Task: estimate the transition-state theory on optB88-vdW//r2SCAN+rVV10 (no better than guessing on published processes) result for the initial uptake of MoO2Cl2 after the inhibitor pivalic acid (100 Pa; a full layer wherever it stays) on bare Mo(110) versus amorphous SiO2 with 4.1 OH per nm² (precursor at 10 Pa) (remark: r2SCAN+rVV10 missed its lab check on sticking probabilities; first steps on ideal surfaces, not a film's selectivity; one patch of a glass that a learned potential made; the limits are for a further step that takes 1 s or no time; the slab has a lower form; this approach missed its lab check on selectivity).
Answer: lower bound on log10 of the ratio of uptake rates, Mo(110) to SiO2, at 250 °C -0.5 and upper limit of the common logarithm of the uptake rate on Mo(110) divided by that on SiO2, 250 °C 4.3